## tetragonal Ti2PtSi2 (P4/mbm)
r²SCAN results
bulk modulus: 182 GPa

## cubic Ca6HfS8 (Fm-3m)
r²SCAN results
energy above the convex hull: 0.0 meV/atom
cohesive energy per atom: 5.17 eV atom⁻¹
mass density: 3.11 g/cc
formation enthalpy with spin-orbit coupling: -2.338 eV atom⁻¹

## rhombohedral BaCo2(AsO4)2 (BCAO) (R-3)
GW (G0W0 from r2SCAN) results
calculated minimum direct band gap: 3.31 eV
bandgap calculated with spin–orbit coupling (SOC): 3.09 eV
separation of the spin-resolved valence band edges Ev↑ and Ev↓: 1.17 eV
energy separation between the spin-up and spin-down conduction band minima: 0.07 eV
quasiparticle residue at the top of the valence band: 0.67
renormalisation factor Z at the conduction-band minimum: 0.66

## tetragonal Pd9Al2Sb (P4/mmm)
r²SCAN results
formation energy from the elements: -0.54 eV atom⁻¹